{"compound": "Ar2NaSbF6", "space_group": "Fm-3m", "method": "r²SCAN", "atomic volume [Å³/atom]": 17}
{"compound": "Pt2SeI2", "space_group": "I-4m2", "method": "HSE", "theoretical smallest direct band-gap energy E_g,dir [eV]": 1.77}